MoTe2, sheet, +1.6% uniaxial strain in its plane, at right angles to a shortest lattice vector, other dimensions held
functional: HSE06@PBE
calculated smallest direct gap: 1.666 eV

trigonal Au₅CuSn₆ in P3̄m1
functional: PET-OMat-S (machine-learned potential)
formation energy: -0.19 eV per atom

NbWCN in Pmma
functional: SCAN
calculated band gap: 0.00 eV

zinc-blende AlN
functional: AM05
calculated band gap: 3.19 eV
experiment: band gap 5.34 eV (zincblende)

NaCO2 in P21/c, -1% uniaxial strain along [010]
functional: WC
calculated band gap: 3.32 eV

orthorhombic CoCuGeSi in Pmc2₁
functional: DFT-PBEsol
density of states within about 0.2 eV of the Fermi level: 0.317 states/eV per atom

PbSrZr2O6 in P4/mmm, on the lattice of BaSrZr2O6
functional: DFT-r2SCAN
mean distance to the nearest neighbour: 2.256 Å
mean distance from the Pb site to its 12 nearest neighbours: 2.975 Å

rhombohedral ordered AlP₀.₅As₀.₅ in R3m, biaxially strained by -1% in the (0001) plane
functional: PET-MAD-S 1.6 (machine-learned potential)
volume: 21.4 Å³ per atom